DFT results

1. chain-C6(ad) → CCCCC(ad) + C(ad) on the Al termination of RuAl(100), chain-C6: a chain of bare carbon atoms: r2SCAN+rVV10//rev-vdW-DF2 (remark: not checked against measurements) energy change of the surface reaction, each species adsorbed on its own 0.64 eV
2. a-InGaZnO4 (cooling rate 3 K/ps), O atom (bonded to 1 In, 2 Ga and 1 Zn; 3.76 Å from the defect) at an O vacancy holding one H (charge -1; as H on metal; the missing O was bonded to 3 Ga; nearest metals Ga at 1.9 Å, Ga at 2.4 Å, Ga at 2.5 Å, Ga at 2.7 Å and Zn at 3.4 Å): r2SCAN (remark: such values missed their lab check; a learned potential made the glass; it may ionize in a larger cell; metals trap two of the electrons, and in HSE06 such forms are almost never as stable as charge +1) C_Q(¹⁷O) -2.95 MHz, EFG tensor asymmetry 0.53
3. rock-salt ScP [Fm-3m]: RPBE//rev-vdW-DF2 (remark: not checked against measurements) harmonic Gibbs free energy of formation at 200 °C from solid Sc and black phosphorus -1.475 eV per atom, harmonic Gibbs free energy of formation at 300 °C from solid Sc and black phosphorus -1.470 eV per atom, harmonic Gibbs free energy of formation at 400 °C from solid Sc and black phosphorus -1.465 eV per atom
4. monoclinic HfO2 [P21/c], Mn_Hf defect, charge -1, spin 2, about C1 symmetry, nucleus: Mn with 6 O at 1.88 to 2.26 Å, part of the defect and with the most spin: HSE06 (remark: transition-metal guests' couplings missed their lab check; the orbital term is left out, and may be large) principal value of A(⁵⁵Mn) with the smallest absolute value -72.6 MHz, ⁵⁵Mn principal HFCC A_ii (intermediate in magnitude) -156 MHz, ⁵⁵Mn hyperfine matrix eigenvalue with the largest absolute value -173 MHz, core contribution to the isotropic hyperfine coupling A_iso(⁵⁵Mn) -248 MHz
5. V_O–N complex near the a-SiO2/a-InGaZnO4 interface, 2.2 Å into the amorphous InGaZnO4 from interface 1: r2SCAN (remark: one site in one model; shallow levels aren't counted; a nearby site is lower; a lower state of another sort isn't counted; includes a wider rearrangement of the stack) thermodynamically stable charge state with E_F at the valence band maximum of amorphous InGaZnO4 4 e, equilibrium charge state at E_F = E_C in a-InGaZnO4 -1 e
6. Cu_Ti substitutional defect in amorphous Ti47N33O20, mean over sites: PBEsol on r2SCAN geometries (remark: not checked against measurements; a learned potential made the glass; only 2 sites gave a value; sites were chosen for an easy hop of the host's atom) binding energy to a neighboring Ti vacancy (positive = attractive) 0.06 eV
7. clean (100)-oriented TiN surface, reaction [C4H7O]* + MoO2Cl2 → Cl* + [C4H7O]MoO2Cl* at a full inhibitor layer of butanal (bound by butanal → C4H7O* + ½ H2; 5.6 per nm²), 1.78 nm² cell, gas at 10 Pa: transition-state theory on r2SCAN+rVV10 (remark: not checked against measurements; from a constrained structure, not a true saddle; the product can fall back, so it assumes a further step that takes 1 s; the top may be a constrained point on the way into the layer; with estimated vibrations) log10 of the net rate per site in s⁻¹ at 250 °C, ignoring competing reactions -6.1, log10 of the net rate per site in s⁻¹ at 400 °C, ignoring competing reactions -4.9, log10 of the net rate per site in s⁻¹ at 550 °C, ignoring competing reactions -4.9
8. polar Pca2₁ ZrO2 containing Mg on 3.12% of cation sites together with compensating O-site vacancies on 1.56% of O sites, (001) film at -1% biaxial strain, one quasi-random Zr31MgO63 cell, uniform polarization reversal with oxygen crossing the cation planes, through Pbcm: LDA (remark: not checked against measurements) switching barrier E_b 129.6 meV per formula unit, total energy change on polarization reversal with the dopant configuration frozen 0.0 meV per formula unit, spontaneous polarisation along c, taken as half the switched charge 65.4 μC/cm2
9. diamond cubic Si [Fd-3m], Re_Si defect: DD-RSH-CAM d_min(Re–Si), q = 0 2.35 angstrom, off-centre displacement of the Re atom at charge 0 0.10 angstrom
10. Ga-Zn-O in the amorphous phase (Ga:Zn at. ratio 1:1), O atom (bonded to 1 Ga and 2 Zn; 1.52 Å from the defect) at interstitial H (charge +1; as a hydroxyl; nearest metals Ga at 2.4 Å, Ga at 2.5 Å, Ga at 2.5 Å, Zn at 2.6 Å and Zn at 2.7 Å): r2SCAN (remark: not checked against measurements; a learned potential made the glass; without the cell's charged background, about 0.2 eV higher per unit of positive charge; with the core hole its sign may differ) initial-state O 1s core-level binding energy shift relative to the O average in the defect-free film 0.60 eV, initial-state contribution to the O 1s binding energy shift, referenced to the same atom with no defect present 0.82 eV
11. Ni substituting for W at the Σ7 (321)[-111] symmetric tilt grain boundary in bcc W, one Ni atom per 0.38 nm² of boundary, pulled along its normal at 0 K with the lateral lattice held, 60-site bicrystal 5.5 Å across at its narrowest with boundaries 13 Å apart: r2SCAN (remark: not checked against measurements; usually a few % past an instability) theoretical tensile strength from the maximum of the normal stress–strain curve 32.6 GPa
12. the gas-phase reaction Zn(C2H5)I → ZnHI + C2H4: transition-state theory on ωB97M(2)//PBE0-D3(BJ) with Lindemann falloff (remark: the same calculation in ωB97M-V missed its lab check on main-group rates) log10 of the first-order rate constant in s⁻¹ at 300 °C under 100 Pa of N2 -6.3
13. the gas-phase reaction CH3C(O)OH + Si(OCH3)(OSiH3)3 → Si(OH)(OSiH3)3 + CH3OC(CH3)O, second reactant: a molecular model of a methoxy group; surface modeled: silica: ωB97X-D3(BJ) length of the first reactant's hydrogen–oxygen bond undergoing reaction 0.97 angstrom, first-reactant Mayer bond order for the H–O bond that undergoes reaction 0.95, length of the reacting C–O bond in the second reactant 1.42 angstrom, Mayer bond order of the reacting C-O bond in the second reactant 0.87, Hirshfeld charge on C in the second reactant -0.02 e
14. clean Ir(111) surface, surface Ir atom (bonded to 9 Ir, and to Ti of the adsorbate; level with the adsorbate-free surface's top heavy atom; one of 2 alike) beside reacted TiI4 (split into I2Ti (on Ir) and 2 × I (on Ir)), coverage 0.98 per nm²: RPBE ΔSCF on r2SCAN+rVV10 geometries (remark: its lab check passed, but had no case like this; other products may be lower) binding energy of the Ir 4f7/2 photoemission line (zero at the Fermi level, calibrated using one measured line) 60.48 eV, ΔBE(Ir 4f7/2) vs. the substrate peak -0.33 eV
15. VCl2 [C2/m]: rev-vdW-DF2 (remark: not checked against measurements; open d shells are described poorly without a U) Δ_fH at T = 298 K, harmonic, referenced to V(s) + Cl2(g) at p(Cl2) = 1 bar -1.323 eV per atom
16. reaction Ru(cymene)(chd)* → Ru(cyclo[CH2CHCHCHCHCH])(cymene)* + H* on Ru(0001) precovered with 0.6 cymene per nm², 1.59 nm² cell, chd: 1,3-cyclohexadiene, cymene: p-cymene: harmonic transition-state theory on optB88-vdW//rev-vdW-DF2 (remark: the same calculation in rev-vdW-DF2 missed its lab check on clean surfaces' barriers; may be too fast, as any rise to the separated fragments isn't counted) 200 °C forward rate constant, log10(k/s⁻¹) 7.0, 300 °C forward rate constant, log10(k/s⁻¹) 8.1, 400 °C forward rate constant, log10(k/s⁻¹) 8.8